Simulation summary

| formula | symmetry | case | functional | remark | formation energy E_f [eV] |
|---|---|---|---|---|---|
| MgCd2Se3 | Cm | neutral Cd interstitial, 24-atom cell, from the pure elements | PBEsol | doubtful: it relaxed to a cell whose proportions differ from the given one's by over 8% | 2.4 |
| rubidium platinum arsenide Rb2PtAs2 | #15 | neutral Pt_i center, 30 atoms per supercell, pure elements as reference | r²SCAN+D3(BJ) | doubtful: it includes the strain energy of another functional's geometry | 0.9 |